Computed values

| Compound | Symmetry | System | Method | Result |
|---|---|---|---|---|
| Ta3NbO10 | Cm | N substituting for O (site 8 of 8), 5% N | PBEsol | total spin magnetic moment of the cell 1 μ_B; highest spin moment of any atom 0.242 μ_B |
| perovskite YGaO3 | - | C at the O position (C_O) (4-fold site), 1 in every 24 substituted | SCAN+rVV10 | total spin magnetic moment of the cell 2 μ_B |